Computed values

epsilon-InSe in P-6m2, #187, Al at the In position (Al_In) (site 2 of 2), site fraction 1/16 by r²SCAN+rVV10 => substitution energy -0.3 eV
ordered PtS0.5SeTe0.5 in Cm, #8 by HISS => density of states within about 0.4 eV of the Fermi level 0.100 states/eV per atom
Pd4AuCu3 in P4/mmm, #123, Zn at the Cu position (Zn_Cu) (site 2 of 3), site fraction 1/12 by optB88-vdW (remark: doubtful: it includes the strain energy of another functional's geometry) => substitution energy -1.1 eV
Co5Pd(10-10) surface in P-3m1, #164, 13.1 Å thin film by DFT (r2SCAN) => density of states within about 0.2 eV of the Fermi level 0.814 states/eV per atom, spin polarisation near the Fermi level -65.31 %, largest spin moment on one atom 2.129 μB